r²SCAN predicts that CuAgZn4 [P4/mmm] has an elastic shear modulus of 27.9 GPa, a Young's modulus of 77.1 GPa, a Poisson's ratio of 0.38, a ρ of 8.58 g/cc, a bulk modulus of 110 GPa and a universal elastic anisotropy (A_U) of 40.